Calculated properties

Within r2SCAN+SOC, tetragonal MgAs$_{4}$ [P4$_{1}$2$_{1}$2] (remark: The undoped crystal's own electrons and holes change the coefficient by 10 μV/K or more up to 10¹⁸ per cm³ at 900 K, and the second set's often at heavier doping and lower temperature too. Those values hang on the gap, and on giving electrons and holes the same relaxation time. r2SCAN usually makes a gap too narrow. HSE06 gives these bands a gap of 1.45 eV) is found to have an undoped thermopower at 600 K with ∇T along a of -34 uV/K.
Within r²SCAN, V8Cr2Ir [C2/m] is found to have an abs(C$_{Q}$) for Ir of 103 MHz and a frequency of the uppermost Ir NQR line of 53.0 MHz.
Within r2SCAN with HSE06 band edges, S$_\text{N}$ in triclinic Ca$_{4}$TiN$_{4}$ [P$\bar{1}$] (site 2i at 0.12 0.17 0.57, in the growth that favours it most) (remark: further charges may be stable) is found to have an E$_{form}$ at the VBM (q = +1) of -0.54 eV.
orthorhombic BaAg$_{2}$SnS$_{4}$ [I222] (on the r2SCAN structure) was studied in G₀W₀@r2SCAN, where its calculated direct gap E$_{g}$^dir equals 2.43 eV.
Within r²SCAN, Sr5Si2Sb [I4/mcm] is found to have a distance to the convex hull of 0.0 meV/atom, a cohesive energy E$_{c}$ of 3.37 eV atom⁻¹ and a SOC-corrected formation energy of -0.759 eV atom⁻¹.
Within r2SCAN+rVV10, monoclinic HgOsCl$_{6}$ [C2/c] is found to have a mercury electric field gradient (V$_{zz}$) of -27.1 ×10²¹ V/m², a Hg quadrupolar asymmetry parameter η$_{Q}$ of 0.92, an abs(C$_{Q}$) for Hg of 254 MHz, a frequency of the uppermost Hg NQR line of 144 MHz, an osmium electric field gradient (V$_{zz}$) of 17.2 ×10²¹ V/m² and an Os quadrupolar asymmetry parameter η$_{Q}$ of 0.33.
Within r2SCAN+SOC, hole carriers in hexagonal SrAl$_{12}$O$_{19}$ [P6$_{3}$/mmc] is found to have a thermoelectric power (TEP) at 600 K with doping of 1e+18 per cubic centimetre of 628 uV/K, a thermoelectric power (TEP) at 600 K with doping of 1e+19 per cubic centimetre of 429 uV/K, a thermoelectric power (TEP) at 600 K with doping of 1e+20 per cubic centimetre of 232 uV/K and a thermoelectric power (TEP) at 600 K with doping of 1e+21 per cubic centimetre of 51 uV/K.
tetragonal MgPtAuZn [I$\bar{4}$m2] was studied in r²SCAN, where its platinum electric field gradient (V$_{zz}$) equals 7.34 ×10²¹ V/m² and its Pt quadrupolar asymmetry parameter η$_{Q}$ equals 0.00.
Within r2SCAN shifted to the HSE06 gap, monoclinic Ag$_{3}$GeF$_{9}$ [C2/c] is found to have a direct optical absorption coefficient α at λ = 589 nm of 20 per μm.
Within r2SCAN with HSE06 band edges, Ge$_\text{Zn}$ in B4 ZnO (in the growth that favours it most) (remark: further charges may be stable) is found to have a defect formation enthalpy with the Fermi energy at midgap of -1.53 eV.
Within r2SCAN+rVV10, orthorhombic Ba$_{5}$Sb$_{2}$P [Pnma] is found to have a n(P 3p) per atom summed over filled states of 4.9 and a barycentre of the filled part of the P 3p band referenced to the valence band edge E$_{v}$ of -2.08 eV.
ZnFeIrO6 [P-31c] was studied in r²SCAN, where its Neel temperature equals 72 K, its T$_{ord}$ (mean field) equals 125 K, its asymptotic Curie temperature equals -163 K, its spin-wave bandwidth equals 97 meV, its maximum spin wave speed c$_{max}$ equals 20 km/s and its minimum spin-wave velocity equals 8.4 km/s.